First-principles data

1. GeSiTe$_{3}$ (space group P-1): r2SCAN shear modulus G 4 GPa, E 10 GPa
2. TaW$_{2}$ (space group I4/mmm): r2SCAN shear modulus G 128 GPa, E 334 GPa
3. TaMo$_{2}$O$_{6}$ (space group P4$_{2}$/mnm): r2SCAN shear modulus G 96 GPa, E 253 GPa
4. La$_{3}$InTe$_{6}$ (space group Pnnm): r2SCAN+rVV10 shear modulus G 24 GPa, E 63 GPa
5. Fe$_{3}$Co$_{3}$Si$_{2}$ (space group R3m): r2SCAN shear modulus G 126 GPa, E 321 GPa
6. Tm2RuSn2 (space group C2/m): r2SCAN+rVV10 shear modulus G 41 GPa, E 108 GPa
7. BaNd$_{2}$ZnO$_{5}$ (space group I4/mcm): r2SCAN shear modulus G 69 GPa, E 175 GPa
8. Sr$_{2}$Bi$_{2}$O$_{5}$ (space group P2$_{1}$/m): r2SCAN shear modulus G 28 GPa, E 71 GPa